{"formula": "Al3Sc", "sg": "Pm-3m", "xc": "r²SCAN + defect scattering theory", "remark": "not checked against measurements; this defect holds the excess only above a site fraction of about 1e-08 at 400 °C", "ρ0 per at.% excess Sc (dilute limit, Sc_Al antisites) [μΩ cm]": 14.7}